First-principles data

monoclinic Cu9La2Mn3P7 (space group No. 6) by GGA-PBE → net magnetic moment 0.21 μB/atom
monoclinic FeH4O4Pt (space group No. 10) by rVV10 → net magnetic moment 0.22 μB/atom
rhombohedral H6LaNd (space group No. 166), uniaxial [11-20] strain of -1% by GGA-PBE → net magnetic moment 0.39 μB/atom
monoclinic Cr3FeO8Zn2 (space group No. 12) by r²SCAN → net magnetic moment 0.14 μB/atom
cubic MnTe (manganese telluride) (space group No. 225) by GGA-PBE → net magnetic moment 2.25 μB/atom
hexagonal Al9GdLu2Ni6 (space group No. 191) by PBE+U → net magnetic moment 0.40 μB/atom
hexagonal IMn2P (space group No. 187) by PBE+D2 (remark: not the ground state) → net magnetic moment 1.57 μB/atom
cubic Mn3Ni5 (space group No. 229) by rSCAN → net magnetic moment 1.82 μB/atom
LiMnF3 (space group R-3c) by WC (remark: not the ground state) → net magnetic moment 1.00 μB/atom
cubic Mn3NiN (manganese nickel nitride) (space group No. 221), uniaxial [001] strain of -0.75% by GGA-PBEsol → net magnetic moment 1.41 μB/atom
VMoO5 (vanadyl molybdate), sheet, uniaxial ΔL/L_0 = -1% along the in-plane direction orthogonal to a shortest lattice vector by GGA-PBEsol (remark: doubtful) → net magnetic moment 0.09 μB/atom
Fe3CoPt4Ni4 (space group Pmm2) by TPSS → net magnetic moment 1.27 μB/atom
rhombohedral BrNNaTi (space group No. 160) by revPBE → net magnetic moment 0.25 μB/atom
monoclinic Cu3O4Ti (space group No. 10), 1.5 GPa by r²SCAN → net magnetic moment 0.12 μB/atom
tetragonal NiPd2Zn (space group No. 123) by AM05 (remark: doubtful) → net magnetic moment 0.06 μB/atom
monoclinic NiO3P (space group No. 12) by GGA-PBE → net magnetic moment 0.00 μB/atom
cubic Ba2O6RuZr (space group No. 225), at the lattice parameters of Ba2TiRuO6 by r²SCAN → net magnetic moment 0.20 μB/atom
hexagonal CoCu5Ni4 (space group No. 187) by GGA-PBE → net magnetic moment 0.18 μB/atom
orthorhombic Ca2Fe7P4 (space group No. 31) by GGA-PBE → net magnetic moment 0.60 μB/atom
hexagonal MnB2 (manganese diboride) (space group No. 191), -3% (0001) biaxial strain by AM05 → net magnetic moment 0.00 μB/atom; vs expt.: unstrained MnB2 (P6/mmm): saturation moment per atom 0.19 μB (per Mn atom, corrected for Mn3B4 impurity)
trigonal ordered VS0.5Se1.5 (space group No. 156), +1% (0001) biaxial strain by r²SCAN+rVV10 → net magnetic moment 0.32 μB/atom
monoclinic FeMnPd3Pt3 (space group No. 10) by WC → net magnetic moment 1.07 μB/atom
Gd2AuSn4 (space group P-4m2), on the lattice of Gd2AuBi4 by PW91 → net magnetic moment 2.03 μB/atom
tetragonal AsFeSY (space group No. 129), ferromagnetic configuration by HSE → net magnetic moment 0.72 μB/atom